{"compound": "elementary step CH3CH2CHC* + * → CH3CHCHC* + H* on NbSi2(10-12) with Si termination", "method": "harmonic transition-state theory on rev-vdW-DF2", "remark": "this method missed its lab check on barriers", "log10(kf/s⁻¹) at 200 °C": 3.4, "log10(kf/s⁻¹) at 300 °C": 5.0, "log10(kf/s⁻¹) at 400 °C": 6.2, "base-10 logarithm of the per-site reverse rate constant in s⁻¹ at 300 °C and unit coverages": 3.1}
{"compound": "surface reaction cyclo[CH(CH2CH3)CH2CH2CH2CH2](ads) → cyclo[C(CH2CH3)CH2CH2CH2CH2](ads) + H(ads) on Mo(110)", "method": "harmonic transition-state theory on RPBE//rev-vdW-DF2", "remark": "the reactant is unbound in this method, so this means little", "log10(kf/s⁻¹) at 200 °C": 1.1, "log10(kf/s⁻¹) at 300 °C": 2.9, "log10(kf/s⁻¹) at 400 °C": 4.3}
{"compound": "H scission step SiHOC(CH3)(CHC(CH3)(O))* → SiOC(CH3)(CHC(CH3)(O))* + H* on the (111) facet of Cu", "method": "harmonic transition-state theory on optB88-vdW//rev-vdW-DF2", "remark": "the same calculation in rev-vdW-DF2 missed its lab check on barriers", "log10(kf/s⁻¹) at 200 °C": 6.8, "log10(kf/s⁻¹) at 300 °C": 8.0, "log10(kf/s⁻¹) at 400 °C": 8.8, "base-10 logarithm of the per-site reverse rate constant in s⁻¹ at 300 °C and unit coverages": 9.7}
{"compound": "reaction Si2* → 2 Si* on Ni-terminated δ-Ni2Si(100) (axes b < a < c)", "method": "harmonic transition-state theory on optB88-vdW//rev-vdW-DF2", "remark": "the same calculation in rev-vdW-DF2 missed its lab check on barriers; the saddle has no imaginary mode on a rigid slab", "log10(kf/s⁻¹) at 200 °C": 9.2, "log10(kf/s⁻¹) at 300 °C": 9.8, "log10(kf/s⁻¹) at 400 °C": 10.3}
{"compound": "c-[CH(O)CH2CH2CHCHCH]* + O* → c-[CCH(O)CH2CH2CHCH]* + OH* on Ru(10-11)", "method": "harmonic transition-state theory on optB88-vdW//rev-vdW-DF2", "remark": "the same calculation in rev-vdW-DF2 missed its lab check on barriers", "log10(kf/s⁻¹) at 200 °C, per site at unit coverages": 0.7, "log10(kf/s⁻¹) at 300 °C, per site at unit coverages": 2.9, "log10(kf/s⁻¹) at 400 °C, per site at unit coverages": 4.5, "base-10 logarithm of the per-site reverse rate constant in s⁻¹ at 300 °C and unit coverages": 5.3}
{"compound": "CH3O* dissociation to HCHO* + H* on the CoSi(100) surface exposing both Co and Si", "method": "harmonic transition-state theory on RPBE//rev-vdW-DF2", "log10(kf/s⁻¹) at 200 °C": 5.4, "log10(kf/s⁻¹) at 300 °C": 6.6, "log10(kf/s⁻¹) at 400 °C": 7.5, "base-10 logarithm of the per-site reverse rate constant in s⁻¹ at 300 °C and unit coverages": 11.4}
{"compound": "reaction Rh(MeCp)(chd)* → Rh(cyclo[CH2CHCHCHCHCH])(MeCp)* + H* on Rh(211)", "system": "chd: 1,3-cyclohexadiene", "method": "harmonic transition-state theory on optB88-vdW//rev-vdW-DF2", "remark": "the same calculation in rev-vdW-DF2 missed its lab check on barriers; DFT didn't follow the whole path", "log10(kf/s⁻¹) at 200 °C": 12.3, "log10(kf/s⁻¹) at 300 °C": 12.4, "log10(kf/s⁻¹) at 400 °C": 12.5, "common logarithm of the reaction probability per molecule striking the surface from the gas at 300 °C": 0.0}
{"compound": "SiHF* → SiF* + H* on Ir(211)", "method": "harmonic transition-state theory on r2SCAN+rVV10//rev-vdW-DF2", "remark": "the same calculation in rev-vdW-DF2 missed its lab check on barriers; the saddle is mainly another motion than the bond's breaking", "log10(kf/s⁻¹) at 200 °C": 12.4, "log10(kf/s⁻¹) at 300 °C": 12.4, "log10(kf/s⁻¹) at 400 °C": 12.4, "base-10 logarithm of the per-site reverse rate constant in s⁻¹ at 300 °C and unit coverages": -4.3}
{"compound": "the reaction Al(C2H5)* → Al* + C2H5* on Al/Sc-terminated Al3Sc(111) precovered with 13.8 Al per nm²", "system": "1.16 nm² cell", "method": "harmonic transition-state theory on RPBE//rev-vdW-DF2", "remark": "the saddle has no imaginary mode on a rigid slab", "log10(kf/s⁻¹) at 200 °C": 2.8, "log10(kf/s⁻¹) at 300 °C": 4.5, "log10(kf/s⁻¹) at 400 °C": 5.6, "base-10 logarithm of the per-site reverse rate constant in s⁻¹ at 300 °C and unit coverages": 9.7}
{"compound": "the reaction Si3H8* + Cl* → SiH3SiH2SiH2* + HCl* on Si-terminated TaSi2(10-12)", "method": "harmonic transition-state theory on optB88-vdW//rev-vdW-DF2", "remark": "the same calculation in rev-vdW-DF2 missed its lab check on barriers; only an estimate, as no saddle converged", "log10(kf/s⁻¹) at 200 °C, per site at unit coverages": 5.6, "log10(kf/s⁻¹) at 300 °C, per site at unit coverages": 6.7, "log10(kf/s⁻¹) at 400 °C, per site at unit coverages": 7.4, "base-10 logarithm of the per-site reverse rate constant in s⁻¹ at 300 °C and unit coverages": 10.9}
{"compound": "Al(CH3)ClF* dissociation to Al(CH3)Cl* + F* on the IrAl(110) surface exposing both Al and Ir", "method": "harmonic transition-state theory on rev-vdW-DF2", "remark": "this method missed its lab check on barriers", "log10(kf/s⁻¹) at 200 °C": 3.1, "log10(kf/s⁻¹) at 300 °C": 5.0, "log10(kf/s⁻¹) at 400 °C": 6.4, "base-10 logarithm of the per-site reverse rate constant in s⁻¹ at 300 °C and unit coverages": 11.1, "common logarithm of the reaction probability per molecule striking the surface from the gas at 300 °C": 0.0}
{"compound": "splitting of adsorbed Ta(NH3)Cl3 into adsorbed Ta(NH3)Cl2 and one chlorine adatom on the nitrogen-terminated (10-11) plane of epsilon-phase TaN", "method": "harmonic transition-state theory on r2SCAN+rVV10//rev-vdW-DF2", "remark": "the same calculation in rev-vdW-DF2 missed its lab check on barriers", "log10(kf/s⁻¹) at 200 °C": 9.7, "log10(kf/s⁻¹) at 300 °C": 10.2, "log10(kf/s⁻¹) at 400 °C": 10.5, "base-10 logarithm of the per-site reverse rate constant in s⁻¹ at 300 °C and unit coverages": 5.4}